DFT results

hexagonal FeMnGe2 in #191, +1% equibiaxial strain in (0001) | PET-OMat-S (machine-learned potential) | volume per atom 15.0 Å³ per atom
rhombohedral ordered Sn0.5Ge0.5C6 in #160 | DFT-PBEsol | volume per atom 7.7 Å³ per atom